Calculated properties

clean W(110) surface, reaction HfCp2Me2 → Hf(C5H5)2Me* + Me* (HfCp2Me2 = bis(cyclopentadienyl)dimethylhafnium) at a full inhibitor layer of aniline (bound by aniline → C6H6N* + ½ H2; 2.0 per nm²), less one molecule per cell,, 1.48 nm² supercell, gas pressure 10 Pa
functional: transition-state theory on optB88-vdW//r²SCAN+rVV10
remark: not checked against measurements; the product can fall back, so it assumes a further step that takes 1 s; with estimated vibrations
lg(r<sub>net</sub> / s⁻¹) per site, competing pathways excluded, T = 150 °C: -8.8
lg(r<sub>net</sub> / s⁻¹) per site, competing pathways excluded, T = 250 °C: -8.2
lg(r<sub>net</sub> / s⁻¹) per site, competing pathways excluded, T = 350 °C: -9.5

amorphous Si<sub>3</sub>N<sub>4</sub> film surface with NH<sub>2</sub> and NH site densities of 4.3 and 4.3 nm⁻², respectively, reaction N-H* + MoCl5 → N-MoCl4* + HCl at a full inhibitor layer of CF3COOH (bound by CF3COOH + NH2* → C2O2F3* + NH3; 3.4 per nm²), 1.16 nm² supercell, gas pressure 10 Pa
functional: transition-state theory on r²SCAN+rVV10
remark: not checked against measurements; its edge-sharing tetrahedra may be unusually reactive; one patch of a glass that a learned potential made; the slab has a lower form; with estimated vibrations
lg(r<sub>net</sub> / s⁻¹) per site, competing pathways excluded, T = 250 °C: -15.7
lg(r<sub>net</sub> / s⁻¹) per site, competing pathways excluded, T = 400 °C: -12.7
lg(r<sub>net</sub> / s⁻¹) per site, competing pathways excluded, T = 550 °C: -10.7

methylated amorphous SiO<sub>2</sub> with 2.8 Si-CH<sub>3</sub>/nm² and 1.4 OH/nm² (model of SiOCH), reaction O-H* + CoCp2 → O-Co(C5H5)* + CpH (CoCp2 = bis(cyclopentadienyl)cobalt) at a full inhibitor layer of (dimethylamino)trimethylsilane (bound by SiMe3(NMe2) + H* → SiC3H9* + C2H7N; 0.7 per nm²), 1.45 nm² supercell, gas pressure 10 Pa
functional: transition-state theory on rev-vdW-DF2//r²SCAN+rVV10
remark: not checked against measurements; one patch of a glass that a learned potential made; the slab may have a lower form; with estimated vibrations
lg(r<sub>net</sub> / s⁻¹) per site, competing pathways excluded, T = 150 °C: -14.6
lg(r<sub>net</sub> / s⁻¹) per site, competing pathways excluded, T = 250 °C: -11.8
lg(r<sub>net</sub> / s⁻¹) per site, competing pathways excluded, T = 350 °C: -9.9

bare Ru(0001), reaction Ru(dmbd)(CO)3 → C9H9O3Ru* + H* (by C-H scission; Ru(dmbd)(CO)3 = tricarbonyl(2,3-dimethylbutadiene)ruthenium) at a full inhibitor layer of acetylacetone (enol) (bound by Hacac → C5H7O2* + ½ H2; 2.5 per nm²), less one molecule per cell,, 1.57 nm² cell, gas at 10 Pa
functional: transition-state theory on rev-vdW-DF2//r²SCAN+rVV10
remark: not checked against measurements; assumes that the H is carried off; the inhibitors move aside, over an unknown barrier; with estimated vibrations
lg(r<sub>net</sub> / s⁻¹) per site, competing pathways excluded, T = 150 °C: 1.3
lg(r<sub>net</sub> / s⁻¹) per site, competing pathways excluded, T = 250 °C: 0.5
lg(r<sub>net</sub> / s⁻¹) per site, competing pathways excluded, T = 350 °C: 0.0

amorphous Al<sub>2</sub>O<sub>3</sub> with 7.2 OH/nm², reaction PhPO3H2 → PC6H6O3* + H* (PhPO3H2 = phenylphosphonic acid), 1.11 nm² supercell, gas pressure 10 Pa
functional: transition-state theory on rev-vdW-DF2//r²SCAN+rVV10
remark: this method missed its lab check on sticking probabilities; includes a surface proton's move; no saddle was found; one patch of a glass that a learned potential made; the product can fall back, so it assumes a further step that takes 1 s; the slab has a lower form
lg(r<sub>net</sub> / s⁻¹) per site, competing pathways excluded, T = 150 °C: 4.3
lg(r<sub>net</sub> / s⁻¹) per site, competing pathways excluded, T = 250 °C: 4.3
lg(r<sub>net</sub> / s⁻¹) per site, competing pathways excluded, T = 350 °C: 3.3
lg(r<sub>net</sub> / s⁻¹) per site, competing pathways excluded, T = 450 °C: 0.8

amorphous HfO<sub>2</sub> with 6.7 OH/nm², reaction [C4H9S]* + Hf(MeCp)2Me(OMe) → Me* + [C4H9S]Hf(MeCp)2(OMe) (Hf(MeCp)2Me(OMe) = methoxo(methyl)bis(methylcyclopentadienyl)hafnium) at a full inhibitor layer of butanethiol (bound by BuSH + OH* → C4H9S* + H2O; 3.3 per nm²), less one molecule per cell,, 1.19 nm² supercell, gas pressure 10 Pa
functional: transition-state theory on ωB97M-V//r²SCAN+rVV10
remark: not checked against measurements; one patch of a glass that a learned potential made; with estimated vibrations
lg(r<sub>net</sub> / s⁻¹) per site, competing pathways excluded, T = 150 °C: -15.1
lg(r<sub>net</sub> / s⁻¹) per site, competing pathways excluded, T = 250 °C: -11.4
lg(r<sub>net</sub> / s⁻¹) per site, competing pathways excluded, T = 350 °C: -9.0